β-Si3N4(0001) (NH2: 6.0 nm⁻², NH: 6.0 nm⁻²), loss peak (mostly the antisymmetric Si-N stretch of N bonded to Hf and two Si) in the infrared difference spectrum (after less before, reacting groups only, field normal to the surface, 20 cm-1 line width) of the step N-H* + N-HfCl3* → (N)2HfCl2* + HCl (earlier: HfCl4 binds at N-H and loses Cl as HCl), in-plane cell area of 1.5 nm² by r²SCAN+rVV10 (remark: not checked against measurements; the product may have lower forms) => infrared intensity lost (per cell, as that of one line of the same height) 54 km/mol
(101) surface of α-cristobalite SiO2 with 4.9 Q³ silanols/nm², loss peak (mostly the bend of OH bonded to Si) in the infrared difference spectrum (after less before, reacting groups only, field normal to the surface, 20 cm-1 line width) of the step Zn-O-H* + HfCl4 → Zn-O-HfCl3* + HCl (earlier: ZnMe2 binds at O-H and loses Me as CH4, then H2O replaces the grafted group's Me with OH, releasing CH4), in-plane cell area of 1.6 nm² by r²SCAN+rVV10 (remark: not checked against measurements; the product may have lower forms) => infrared intensity lost (per cell, as that of one line of the same height) 17 km/mol